First-principles data

We ran r2SCAN+D3(BJ) on a freestanding sheet of HfSe5 (space group Cmcm) (2 layers thick) and found that its workfunction is 5.11 eV.
When a (100) slab of BaNi2Ga2 (space group I4/mmm) (d_slab = 10.4 Å) is calculated with HSE06, the workfunction is 3.16 eV.
When a freestanding sheet of Nb2MoSe6 (space group C2/m) (layer count 1) is calculated with v2-sregTM, the workfunction is 5.40 eV.
When a (100) slab of VRh2 (thickness ≈ 10 Å, Ni substituted for the outermost Rh) is calculated with HSE06 (remark: doubtful: this k-mesh is coarse for a metal), the workfunction is 4.39 eV.
We ran LDA on a (100) slab of MnAl3 (thickness ≈ 9 Å, In substituted for the outermost Al) (remark: doubtful) and found that its workfunction is 4.25 eV.
We ran optB88-vdW on a (010) slab of SnPtO4 (space group Cmmm) (d_slab = 9.9 Å) (remark: doubtful) and found that its workfunction is 6.27 eV.
We ran PBEsol on a (110) slab of TaNbMoMn (space group F-43m) (d_slab = 4.4 Å) and found that its workfunction is 4.45 eV.
We ran PBEsol on a (11-20) slab of Rh3Co4 (space group R3m) (d_slab = 5.2 Å) and found that its workfunction is 4.66 eV.